We ran HSE06 on F_As in cubic ordered AlSb0.75As0.25 (P-43m) (atomically ordered alloy) and found that its dNN(F–Al) at q = +2 is 1.89 Å, its off-center distance of the F dopant, charge state +2 is 1.11 Å, its dNN(F–Al) at q = 0 is 1.89 Å, its off-center distance of the F dopant, charge state 0 is 1.38 Å, its dNN(F–Al) at q = -2 is 1.80 Å and its off-center distance of the F dopant, charge state -2 is 1.34 Å.

We ran r²SCAN on HSE06 geometries on a nearest-neighbor N_P–V_P pair in zincblende indium(III) phosphide (F-43m) (charge 0, spin 1/2, about C1 symmetry, nucleus: In with 3 P at 2.58 to 2.66 Å and 1 In at 3.24 Å, 4.24 Å from the atom with the most spin) (remark: this charge is never the stable one) and found that its atomic spin population (Voronoi partitioning) is 0.078 electrons.

When an O atom (bonded to 3 In and 1 Zn at 2.06 to 2.23 Å) in In-Ga-Zn oxide (amorphous, 2:1:2 metal atomic ratio) (quenched, defect-free, sample ID 6) is calculated with LAK on r²SCAN geometries (remark: such values missed their lab check; a learned potential made the glass), the ¹⁷O QCC (C_Q) is -3.23 MHz.

When AlCl3 adsorbed on Al-terminated Al3Ti(110) with 17.1 × 10¹⁴ atoms/cm² of predeposited Al (in-plane cell area 1.4 nm²) is calculated with rev-vdW-DF2 (remark: the surface itself rearranges), the adsorption-induced work function change is 0.56 eV and the maximum harmonic vibrational wavenumber of the adsorbate is 502 cm⁻¹.